First-principles data

crystal & space group & theory & result \\
\hline
inverse perovskite Ba$_{3}$SiO & - & r2SCAN+rVV10 & crystallographic density D$_{x}$ 4.86 g/cm3; decomposition energy (negative if stable) 115 meV per atom; crystal binding energy relative to isolated atoms 4.20 eV per atom \\
CsK$_{3}$LaBi$_{3}$S$_{8}$ & No. 166 & r2SCAN+rVV10 & ionisation energy of a hydrogen-like donor 7.2 meV; orbit radius of a donor electron in the hydrogenic model 25.8 Å; static permittivity ε$_{s}$ in the screened Coulomb potential of a point charge 42.4 \\
CuZnAlS$_{3}$ & No. 20 & DFT (r2SCAN) & modulus of elasticity in shear 35 GPa; Young's modulus 93 GPa \\
Y2Pt2O7 & Fd-3m & r2SCAN+rVV10 & calculated electronic band gap 1.84 eV \\
Li$_{4}$ZnWO$_{6}$ & No. 12 & hybrid DFT (HSE06) & calculated electronic band gap 4.02 eV \\
Sc$_{7}$IrMo$_{8}$O$_{32}$ & No. 12 & hybrid DFT (HSE06) & average volume per atom 11.3 Å3/atom \\
GaTiTe$_{2}$ & No. 194 & DFT (r2SCAN) & average volume per atom 26.0 Å3/atom \\
LaPd$_{11}$Ag$_{24}$ & No. 8 & DFT (r2SCAN) & calculated electronic band gap 0.00 eV \\